Calculated properties

According to LAK on r²SCAN geometries, an In atom (bonded to 5 O at 2.02 to 2.27 Å) in a-InGaZnO (In:Ga:Zn = 10:1:1) (pristine structure from quench run 6) (remark: such values missed their lab check, which had only other elements; a learned potential made the glass) has a quadrupole coupling C_Q of ¹¹⁵In of -105 MHz.
At the HSE06 on r²SCAN geometries level, an In atom (bonded to 6 O; to 5 O without the defect; 3.80 Å from the defect) at an O vacancy (charge 0; the missing O was bonded to 4 In; nearest metals In at 1.4 Å, In at 2.0 Å, In at 2.4 Å, In at 2.5 Å and Zn at 3.3 Å) in a-In-Zn-O (cation ratio In:Zn = 1:1) (remark: such values missed their lab check, which had only other elements; a learned potential made the glass; the sign means little, as η is near 1) shows a quadrupole coupling C_Q of ¹¹⁵In of 183 MHz.
According to r2SCAN, an In atom (bonded to 5 O; to 6 O without the defect; 2.45 Å from the defect) at an O vacancy (charge +2; the missing O was bonded to 4 In; nearest metals In at 2.3 Å, In at 2.5 Å, In at 2.6 Å, Zn at 3.2 Å and In at 3.4 Å) in amorphous In-Ga-Zn oxide (In:Ga:Zn = 4:2:3) (remark: such values missed their lab check, which had only other elements; a learned potential made the glass) has a quadrupole coupling C_Q of ¹¹⁵In of 232 MHz and a field-gradient asymmetry η of 0.28.
According to r2SCAN, an In atom (bonded to 6 O; 2.75 Å from the defect) at interstitial H (charge +1; as a hydroxyl; nearest metals Zn at 2.2 Å, Zn at 2.5 Å, In at 2.7 Å, In at 2.8 Å and Zn at 2.8 Å) in amorphous In-Zn oxide (In:Zn = 1:3) (remark: such values missed their lab check, which had only other elements; a learned potential made the glass) has a quadrupole coupling C_Q of ¹¹⁵In of 113 MHz and a field-gradient asymmetry η of 0.85.
At the LAK on r²SCAN geometries level, an In atom (bonded to 5 O at 2.10 to 2.21 Å) in a-In-Zn-O (cation ratio In:Zn = 5:1) (pristine structure from quench run 6) (remark: such values missed their lab check, which had only other elements; a learned potential made the glass) shows a quadrupole coupling C_Q of ¹¹⁵In of 131 MHz.
According to LAK on r²SCAN geometries, an In atom (bonded to 5 O; 2.65 Å from the defect) at an O vacancy holding one H (charge +1; as H on metal; the missing O was bonded to 3 In and 1 Ga; nearest metals In at 2.0 Å, In at 2.1 Å, Ga at 2.1 Å, In at 2.7 Å and Ga at 3.7 Å) in a-In-Ga-O (cation ratio In:Ga = 3:1) (remark: such values missed their lab check, which had only other elements; a learned potential made the glass; the sign means little, as η is near 1) has a quadrupole coupling C_Q of ¹¹⁵In of -207 MHz.
At the LAK on r²SCAN geometries level, an In atom (bonded to 6 O at 2.11 to 2.53 Å) in a-InGaZnO (In:Ga:Zn = 2:1:3) (pristine structure from quench run 6) (remark: such values missed their lab check, which had only other elements; a learned potential made the glass) shows a quadrupole coupling C_Q of ¹¹⁵In of 143 MHz.
According to HSE06 on r²SCAN geometries, an In atom (bonded to 5 O; 3.65 Å from the defect) at an O vacancy holding one H (charge +1; as H on metal; the missing O was bonded to 2 In and 2 Zn; nearest metals Zn at 2.0 Å, In at 2.1 Å, Zn at 2.1 Å, In at 2.5 Å and Zn at 2.9 Å) in amorphous In-Zn oxide (In:Zn = 1:2) (remark: such values missed their lab check, which had only other elements; a learned potential made the glass; the sign means little, as η is near 1) has a quadrupole coupling C_Q of ¹¹⁵In of -113 MHz.
At the HSE06 on r²SCAN geometries level, an In atom (bonded to 5 O; 3.71 Å from the defect) at an O vacancy (charge +2; the missing O was bonded to 3 Ga; nearest metals Ga at 2.0 Å, Ga at 2.2 Å, Ga at 2.3 Å, Ga at 3.2 Å and In at 3.5 Å) in a-In-Ga-O (cation ratio In:Ga = 1:1) (remark: such values missed their lab check, which had only other elements; a learned potential made the glass) shows a quadrupole coupling C_Q of ¹¹⁵In of 204 MHz.
At the HSE06 on r²SCAN geometries level, an In atom (bonded to 6 O; 2.67 Å from the defect) at an O vacancy holding two H (charge +2; as one H on metal and a hydroxyl; the missing O was bonded to 1 In, 2 Ga and 1 Zn; nearest metals Ga at 1.8 Å, Ga at 2.3 Å, In at 2.4 Å, Zn at 2.8 Å and Ga at 3.4 Å) in amorphous In-Ga-Zn oxide (In:Ga:Zn = 2:3:1) (remark: such values missed their lab check, which had only other elements; a learned potential made the glass) shows a quadrupole coupling C_Q of ¹¹⁵In of 256 MHz.
At the r2SCAN level, an In atom (bonded to 6 O; 3.87 Å from the defect) at an O vacancy with one H 6.8 Å away (charge +1; as H on metal; the missing O was bonded to 2 In, 1 Ga and 1 Zn; the metals nearest to the vacant site are Zn at 1.9 Å, In at 1.9 Å, Ga at 2.3 Å, In at 2.5 Å and In at 3.4 Å) in a-InGaZnO (In:Ga:Zn = 3:2:1) (remark: such values missed their lab check, which had only other elements; a learned potential made the glass; includes a lasting rearrangement of the glass) shows a quadrupole coupling C_Q of ¹¹⁵In of -228 MHz and a field-gradient asymmetry η of 0.10.
According to LAK on r²SCAN geometries, an In atom (bonded to 6 O at 2.05 to 2.43 Å) in a-InGaZnO (In:Ga:Zn = 2:1:2) (pristine structure from quench run 6) (remark: such values missed their lab check, which had only other elements; a learned potential made the glass) has a quadrupole coupling C_Q of ¹¹⁵In of -309 MHz.
According to LAK on r²SCAN geometries, an In atom (neighbours O at 2.05, 2.12, 2.16, 2.18 and 2.20 Å; nearest metal In at 3.17 Å; 2.13 Å from the defect) at an O vacancy (charge +2; the missing O was bonded to 4 In; nearest metals In at 2.1 Å, In at 2.1 Å, In at 2.6 Å, In at 3.0 Å and In at 3.5 Å) in amorphous In2O3 (remark: such values missed their lab check, which had only other elements; a learned potential made the glass) has a quadrupole coupling C_Q of ¹¹⁵In of 203 MHz and a field-gradient asymmetry η of 0.84.
At the LAK on r²SCAN geometries level, an In atom (bonded to 6 O; 3.75 Å from the defect) at an O vacancy with one H 3.4 Å away (charge -1; as H on metal; the missing O was bonded to 3 In and 1 Zn; the metals nearest to the vacant site are Ga at 1.6 Å, In at 1.7 Å, In at 2.4 Å, Zn at 3.0 Å and In at 3.6 Å) in a-InGaZnO (In:Ga:Zn = 2:1:1) (remark: such values missed their lab check, which had only other elements; a learned potential made the glass; metals trap two of the electrons, and in HSE06 such forms are almost never as stable as charge +1; the sign means little, as η is near 1) shows a quadrupole coupling C_Q of ¹¹⁵In of 140 MHz.
According to LAK on r²SCAN geometries, an In atom (bonded to 5 O; 2.75 Å from the defect) at an O vacancy (charge +2; the missing O was bonded to 3 In and 1 Zn; nearest metals In at 2.2 Å, In at 2.4 Å, Zn at 2.7 Å, In at 2.7 Å and Zn at 2.9 Å) in amorphous In-Ga-Zn oxide (In:Ga:Zn = 3:1:1) (remark: such values missed their lab check, which had only other elements; a learned potential made the glass) has a quadrupole coupling C_Q of ¹¹⁵In of -271 MHz.
At the LAK on r²SCAN geometries level, an In atom (bonded to 5 O at 2.07 to 2.54 Å) in a-InGaZnO (In:Ga:Zn = 4:1:1) (pristine structure from quench run 6) (remark: such values missed their lab check, which had only other elements; a learned potential made the glass) shows a quadrupole coupling C_Q of ¹¹⁵In of -173 MHz.